AlCd2AgO4(1 0 0) [No. 121], 7.6 Å slab
functional: DFT-PBEsol
computed band gap: 0.56 eV

Ca2RuH6 [Fm-3m], (111) surface, 16.4 Å film
functional: MACE-MPA-0 (machine-learned potential)
surface energy: 0.58 J/m²